Calculated properties

O(Hf)2 dangling-bond defect near the a-HfO<sub>2</sub>/ML-WS<sub>2</sub> interface, distance from interface 2 into the amorphous HfO<sub>2</sub>: 1.4 Å / TASK (remark: one site in one model; shallow levels aren't counted) / energetically favoured defect charge q throughout the energy gap of single-layer WS<sub>2</sub> -1 e
HF-adsorbed bixbyite In<sub>2</sub>O<sub>3</sub>(111) (5.1 HF/nm², initially bare), reaction HF(g) → HF(surface, split or whole), 1.78 nm² supercell / RPBE//r²SCAN+rVV10 (remark: not checked against measurements; a rebuilt layer, which a real surface needn't reach) / mean reaction energy between zero coverage and this coverage -0.88 eV / mean reaction energy between 3.4 nm⁻² and this coverage -0.57 eV
reduced-density amorphous InGaZnO<sub>4</sub> (ρ = 4.75 g cm⁻³), O atom (bonded to 2 In and 1 Ga; 3.35 Å from the defect) at an O vacancy (charge 0; the missing O was bonded to 3 In; nearest metals In at 1.9 Å, In at 2.1 Å, In at 2.4 Å, Ga at 3.3 Å and Ga at 3.6 Å) / DFT (r2SCAN) (remark: not checked against measurements; a learned potential made the glass; with the core hole its sign may differ) / O 1s XPS binding energy shift (initial-state approximation) referenced to the mean of all O sites in the defect-free film -0.29 eV / defect-induced initial-state shift in the O 1s binding energy of the same atom 0.28 eV
hydroxylated α-cristobalite SiO<sub>2</sub>(101) (single silanols, 4.9 OH/nm²), reaction O-InMe2* + O → O-InMe(CH2)* + OH (hydrogen abstraction by a radical; following O-H* + InMe3 → O-InMe2* + CH4; the grafted In is bonded to one O and one OH of the surface), cell area 1.63 nm² / r²SCAN+rVV10 / E<sub>HOMO</sub> (slab, vs. vacuum, after reaction, any gas product removed) -6.52 eV / lowest unoccupied eigenvalue of the final-state slab (E<sub>vac</sub> = 0, any gas-phase product removed) -3.47 eV / outward dipole moment change Δμ per cell after the reaction step, relative to the surface before it, excluding any gas-phase product 0.05 e Å
NiAl(110) with 6.5 Cl per nm² on its terrace, etch step *NiCl + *Cl → NiCl2(g) (the Ni is an adatom, and takes Cl from the terrace), 0.92 nm² cell / r²SCAN+rVV10 / Bader charge of the reacting Cl atom at the transition state -0.76 e
3C-SiC (space group F-43m), B on Si's site, 3C polytype, charge 0, spin 1/2, about C3v symmetry, nucleus: C with 3 Si at 1.86 Å, with the most spin / hybrid DFT (HSE06) / ¹³C isotropic hyperfine parameter a<sub>iso</sub> 82.3 MHz / ¹³C anisotropic hyperfine parameter b (A∥ = a + 2b) 52.9 MHz / local spin population from Voronoi analysis 0.593 electrons / atomic s spin population ρ<sub>s</sub> (PAW sphere) 0.022 electrons / PAW-sphere p spin population of the atom 0.300 electrons
RuO<sub>4</sub> on mono-H-terminated Si(100)-(2×1), both dimer atoms carrying one H each, molecularly adsorbed at 0.85 per nm² / r²SCAN+rVV10 (remark: the gap nearly closes, so it's sensitive to the cell and method; at best metastable, as a reacted form is lower in r2SCAN+rVV10; a bond of the surface opens; some Bader basins are ill defined) / adsorbate charge state from Bader charge analysis (net charge, electron gain negative) -1.71 e
beta-trisilicon tetranitride (space group P6<sub>3</sub>/m, no. 176), H<sub>i</sub>–C<sub>N</sub> complex, energetically preferred configuration in each charge state / DFT (r2SCAN) (remark: the pair may not be bound; not checked against measurements) / Ω<sub>rel</sub> for q = -2 with E<sub>F</sub> at the valence-band maximum 8.1 Å³ / relaxation volume ΔV<sub>rel</sub> of the -2 charge state, Fermi energy at the conduction band edge 3.5 Å³ / formation energy shift per percent of tensile biaxial (001) strain, q = -2, at E<sub>F</sub> = E<sub>V</sub> -229 meV/% / dE_f/dε for uniaxial stress ∥ [100] (ε > 0 in tension, q = -2, E<sub>F</sub> = E<sub>VBM</sub>, min. over orientations) -142 meV/% / maximum strain derivative of the defect formation energy over orientations, uniaxial tension along [100], charge state -2, Fermi level at the VBM 14 meV/%
transition state of the gas-phase ligand exchange MoH2Cp2 + AlCl3 → MoH2CpCl + AlCpCl2, reaction step 1 of 2 on the singlet potential energy surface / ωB97X-D3(BJ) / interatomic distance R(Mo-C) for the bond cleaved during the reaction 2.23 angstrom / Mayer bond order for the molybdenum–carbon bond that undergoes cleavage in the reaction 2.48 / interatomic distance R(Al-Cl) for the bond cleaved during the reaction 2.17 angstrom / Mayer bond order for the aluminum–chlorine bond that undergoes cleavage in the reaction 0.86 / Mo–Cl distance (bond formed in the reaction) 2.98 angstrom / molybdenum-chlorine bond order from Mayer analysis for the bond that the reaction forms 0.31
SiCl<sub>2</sub>I + Cl channel of gas-phase SiCl<sub>3</sub>I dissociation / PBE0-D3(BJ)//ωB97X-D3(BJ) (remark: not checked against measurements) / BDE(0 K) 4.42 eV
CH<sub>2</sub>NH adsorbed on the Al/Co-terminated CoAl(110) surface / detailed balance with unit sticking on RPBE//rev-vdW-DF2 (remark: the same calculation in rev-vdW-DF2 missed its lab check on binding energies) / log10 of the desorption rate constant in s⁻¹ at 200 °C 6.5 / log10 of the desorption rate constant in s⁻¹ at 300 °C 8.5 / log10 of the desorption rate constant in s⁻¹ at 400 °C 9.9
amorphous In-Zn-O with In:Zn = 2:1, 13 O atoms (those within 4 Å of the defect) at an O vacancy (charge 0; the missing O was bonded to 3 In; nearest metals In at 1.7 Å, In at 1.8 Å, In at 2.8 Å, In at 3.3 Å and In at 3.7 Å) / DFT (r2SCAN) (remark: not checked against measurements; a learned potential made the glass) / mean O 1s binding energy shift in the initial-state approximation, relative to the same atoms without the defect -0.05 eV
slab model of the antipolar orthorhombic Pbca HfO<sub>2</sub> (211) surface (free-standing, 5 cation layers), indexed with a = 10.0 Å, b = 5.2 Å, c = 5.0 Å, coverage of 4 H<sub>2</sub>O per 89 Å² on each surface / PBEsol on r²SCAN+rVV10 geometries (remark: the same calculation in r2SCAN+rVV10 missed its lab check) / γ<sub>surf</sub> (mean of both faces, relative to the crystal and free H2O at 0 K) 0.30 J/m² / average adsorption energy E<sub>ads</sub> per H<sub>2</sub>O molecule, referenced to the clean slab (negative if favourable) -1.387 eV
silicon dangling bond backed by one atom each of germanium, oxygen and silicon with added chlorine close to where HfO<sub>2</sub>/SiO<sub>2</sub> meets Si<sub>0.75</sub>Ge<sub>0.25</sub>(001) strained to silicon, 0.6 Å below interface 1 on the Si<sub>0.75</sub>Ge<sub>0.25</sub> side, top SiO<sub>2</sub>/Si<sub>0.75</sub>Ge<sub>0.25</sub>(001) interface / HISS (remark: one site in one model; the site was built around H, so may be tight; a lower structure may be missing; not checked against measurements) / passivation energy referenced to molecular Cl<sub>2</sub> (negative = exothermic, E<sub>F</sub> at mid-gap of Si<sub>0.75</sub>Ge<sub>0.25</sub>) -2.63 eV / passivation reaction energy (negative if exothermic) from HCl, releasing 1/2 H2 (Fermi level at mid-gap of Si0.75Ge0.25) -1.61 eV
the reaction Ru(chd)* + O* → Ru* + cyclo[CH(O)CH2CH2CHCHCH]* on Ru(10-11), chd: 1,3-cyclohexadiene / optB88-vdW//rev-vdW-DF2 (remark: the same calculation in rev-vdW-DF2 missed its lab check; the saddle is only one stage's, and another may be higher; DFT didn't follow the whole path) / activation barrier with respect to the separately adsorbed reactants 1.95 eV
V_O near the orthorhombic Hf<sub>0.5</sub>Zr<sub>0.5</sub>O<sub>2</sub>(100)/amorphous SiO<sub>2</sub> interface, mixed Hf/Si coordination (1 Hf, 1 Si), 0.6 Å inside a-SiO<sub>2</sub> from interface 1 / hybrid DFT (HSE06) (remark: one site in one model; shallow levels aren't counted; includes a wider rearrangement of the stack) / q<sub>stable</sub> at E<sub>F</sub> = E<sub>VBM</sub> of orthorhombic Hf<sub>0.5</sub>Zr<sub>0.5</sub>O<sub>2</sub> 2 e / most stable charge state for E<sub>F</sub> at the conduction band minimum of orthorhombic Hf<sub>0.5</sub>Zr<sub>0.5</sub>O<sub>2</sub> 0.00 e